Calculated properties

Si0.5Ge0.5(100)-(2×1), with one H on each dimer atom, band of the Ge-H stretch of GeH bonded to two Ge and Si (one mode per cell) at the reacting site after the step Si-H* + Hf(NMe2)4 → Si-Hf(NMe2)3* + HNMe2, 1.2 nm² cell
functional: r2SCAN+rVV10
remark: not checked against measurements; one random arrangement of the alloy; the product may have lower forms
per-cell infrared absorption intensity for light polarized normal to the surface: 22 km/mol

pristine NiSi(010) in the Pnma setting with b as the smallest lattice parameter, C atom (bonded to 2 H, N and C; one of 4 alike) of intact adsorbed Hf(NEtMe)4, coverage 0.44 per nm²
functional: r2SCAN on r2SCAN+rVV10 geometries
remark: the thin slab distorts; the surface is metastable, as it has a lower form; the hole is probably overscreened in this small cell; a charge-transfer final state, so the main line may lie higher
final-state partial charge on C from Bader analysis, including the charge of the core hole: -0.75 e
ΔN_Bader of the adsorbate (core-hole state minus ground state, overestimates charge transfer): 0.54

α-Al2O3, hafnium atom occupying an aluminum lattice site neighboring a silicon atom occupying an aluminum lattice site, charge -1, spin 1/2, about C3 symmetry, nucleus: O with 4 Al at 1.83 to 1.99 Å, 4.14 Å from the atom with the most spin, mean of 3 alike
functional: PBEsol on HSE06 geometries
remark: this charge is never the stable one
¹⁷O A_iso: -8.82 MHz
A_dip(¹⁷O) (A∥ = A_iso + 2A_dip): -0.47 MHz
¹⁷O quadrupole coupling constant: 2.00 MHz
Voronoi spin population of the atom: 0.004 electrons

luzonite Ga3AlAs4 (P-43m), Gd on Ga's site, an ordered alloy
functional: hybrid DFT (HSE06)
only thermodynamically stable charge state: 0.00 e

H2 adsorbate on Ir(211) precovered with acetylacetonate (acac) at an areal density of 2.2 nm⁻², 1.82 nm² cell, acac: acetylacetonate
functional: RPBE//rev-vdW-DF2
remark: the same calculation in rev-vdW-DF2 missed its lab check on clean surfaces; it may split as it lands
surface binding energy of the adsorbate, E_b (negative if bound): 0.01 eV

a-In-Ga-O (cation ratio In:Ga = 1:5), O atom (bonded to 1 In and 2 Ga; 2.44 Å from the defect) at interstitial H (charge -1; as H on metal; nearest metals Ga at 1.5 Å, Ga at 2.6 Å, Ga at 2.7 Å, In at 2.8 Å and Ga at 3.1 Å)
functional: DFT (r2SCAN)
remark: not checked against measurements; a learned potential made the glass; usually not the lowest form at this charge; includes a lasting rearrangement of the glass; without the cell's charged background, about 0.2 eV higher per unit of positive charge; with the core hole its sign may differ
initial-state contribution to the O 1s binding energy shift from the average over O atoms in the defect-free film: -0.04 eV
O 1s binding energy shift without final-state effects, relative to the same atom in the absence of the defect: 0.00 eV

interstitial C near the interface of nitrided SiO2 on the polar faces of 4H-SiC, 0.6 Å into the amorphous SiO2 from interface 2, the C face, (000-1), of 4H-SiC against nitrided SiO2, bonded to 1 N + 1 O + 1 Si at charge +2, bonded to 1 N + 1 O + 2 Si at charge -2
functional: hybrid DFT (HSE06)
remark: one site in one model; a metastable level; its depth differs with its charge; this method missed its lab check; includes rebonding
ε_vert(+2 → +1) − E_VBM of 4H-SiC: 1.33 eV
E(q = +1, geometry of q = +2) − E(q = +1, relaxed geometry): 1.08 eV
ΔQ (+2/+1): 11.4 amu^½ Å

Zn2SnO4 (P4122), interstitial F
functional: hybrid DFT (HSE06)
shortest F–Zn bond length, q = -1: 1.91 Å

gaseous Hf(tBu)Cl3, name: (tert-butyl)trichlorohafnium
functional: binary-encounter-Bethe (BEB) theory on G0W0 levels//ωB97X-D3(BJ)
remark: not checked against measurements
⟨σ_ion v⟩ for Maxwellian electrons at kT_e = 2 eV: 5.1e-16 m³/s
⟨σ_ion v⟩ for Maxwellian electrons at kT_e = 3 eV: 4.7e-15 m³/s
⟨σ_ion v⟩ for Maxwellian electrons at kT_e = 5 eV: 3.4e-14 m³/s
⟨σ_ion v⟩ for Maxwellian electrons at kT_e = 10 eV: 1.8e-13 m³/s

amorphous Ga2O3, O atom (bonded to 3 Ga at 1.80 to 2.15 Å), defect-free, quenched sample 6
functional: r2SCAN with semicore states
remark: such values missed their lab check; a learned potential made the glass
¹⁷O quadrupolar coupling constant C_Q: 5.19 MHz

3C-SiC, platinum atom occupying a silicon lattice site, 3C polytype, charge -1, spin 3/2, about Td symmetry, nucleus: Si with 4 C at 1.87 to 1.89 Å, 6.17 Å from the atom with the most spin, mean of 12 alike
functional: r2SCAN on HSE06 geometries
remark: the isotropic part lacks core polarization
²⁹Si isotropic hyperfine coupling constant: -0.85 MHz
²⁹Si anisotropic hyperfine parameter b (with A∥ = a + 2b): -0.29 MHz

wurtzite GaN (P6_3mc), cadmium atom occupying a gallium lattice site neighboring a magnesium atom occupying a gallium lattice site, net spin 1 μB at charge -1 and 0 μB at charge -2
functional: r2SCAN + one-dimensional multiphonon theory with HSE06 coupling
remark: the pair isn't bound at some charges; from an extrapolated curve; other routes probably dominate; such values missed their lab check badly, and real capture can be far faster
direct non-radiative multiphonon capture cross-section for holes at 300 K, defect initially in charge state -2: 3.3e-16 cm²